The reaction Al* + CH3CN(g) → Al(CH3CN)* at the added Al atom (originally bonded to 5 F) on α-AlF3(01-12) with one added AlF3 unit (1.92 nm² cell) was studied in RPBE//r2SCAN+rVV10 (remark: not checked against measurements; a state may be metastable), where its reaction energy of the ligand's uptake equals -0.43 eV.
Within r2SCAN+rVV10, zb-GaN:Mg,Mo with Mg on 12.5% and Mo on 4.17% of cation sites (zero external stress, random alloy modelled by one Ga₄₀Mg₆Mo₂N₄₈ SQS) is found to have an effective coordination number of Ga of 3.9, a mean bond length of Ga of 1.945 Å, an effective coordination number of Mg of 3.9, a mean bond length of Mg of 2.035 Å, an effective coordination number of Mo of 4.0 and a mean bond length of Mo of 1.868 Å.
the aqueous cleavage of the Si-O bond of Si(OH)2-O in the ring Si(OH)2O(SiH2O) (a cluster model of strained SiO2) by H2F3⁻ (3 further explicit waters, etchant at 1 mol/L, associative path) was studied in LC-ωPBE-D3(BJ)/SMD//B3LYP-D4 (remark: this method missed its lab check; the change with temperature is unreliable), where its log10 of the Eyring rate per bond in s⁻¹ (80 °C, 1 mol/L of etchant) equals 6.7.
A barium dopant on a hafnium site next to a sulfur dopant on an oxygen site in monoclinic hafnia (charge +1, spin 1/2, on the O site with 3 Hf at a mean 2.08 Å, about C1 symmetry, nucleus: Ba with 7 O at 2.34 to 3.36 Å and 1 S at 2.84 Å, part of the defect, 2.84 Å from the atom with the most spin) was studied in r2SCAN on HSE06 geometries (remark: this charge is never the stable one; the sign means little, as η is near 1), where its quadrupole coupling eQVzz/h of ¹³⁷Ba equals -138 MHz.